Crystal, Space group, System, Functional, Remark, Result
S6 Ta1 Zr2, -, "neutral S vacancy defect (next to 2 Ta and 1 Zr) in a sheet, 27-site supercell", rev-vdW-DF2, doubtful, density of states N(E) averaged over approximately EF ± 0.4 eV 0.354 states/eV per atom
Ge2 Ru2 Yb1, I4/mmm, -, r2SCAN meta-GGA, -, volume per atom 18 Å3/atom
Ir8 Ni3, C2/m, -, MS0, -, density of states N(E) averaged over approximately EF ± 0.4 eV 1.129 states/eV per atom
Be1 Cd1 Se2, Pmc21, "(010) slab, slab thickness = 13.9 Å", HSE06 hybrid DFT, -, valence band maximum below the vacuum level 5.9 eV
Co2 Ga1 Ni1, P4/mmm, -, SevenNet-l3i5 (machine-learned potential), doubtful: the cell and its end members may not have kept one structure, Co3Ga–Ni3Ga mixing energy (Pm-3m endmembers as reference) -0.596 meV/atom
Mo1 V1, Pmmn, "(010) slab, slab thickness = 13.0 Å", DFT-LDA, doubtful: it includes the strain energy of another functional's geometry, γ_surf 3.2 J/m^2
Al1 Ni1 O4 Sc1, Imma, -, PBEsol+SOC, not the ground state, largest atomic spin magnetic moment 1.522 μB; maximum on-site orbital magnetic moment (absolute value) 0.140 μB
Sn2SiSeS3, Cm, -, r2SCAN meta-GGA, doubtful: the cell and its end members may not have kept one structure, Sn2SiSe4–Sn2SiS4 mixing energy (Cm endmembers as reference) -6.883 meV/atom